Computed values

Task: estimate the r2SCAN+SOC result for electron transport in BiGa3B4O12 in #155.
Answer: maximum power factor per unit relaxation time (PF/τ) at 300 K 12 ×10¹⁰ W/(m K² s), maximum power factor per unit relaxation time (PF/τ) at 600 K 17 ×10¹⁰ W/(m K² s) and maximum power factor per unit relaxation time (PF/τ) at 900 K 17 ×10¹⁰ W/(m K² s)

Q: What does DFT (r2SCAN) give for BaCaSn in P4/nmm (at 300 K)?
A: The cutoff frequency for 50% of the phonon heat transport in 100 nm grains is 59 cm⁻¹ and the cutoff frequency for 90% of the phonon heat transport in 100 nm grains is 169 cm⁻¹.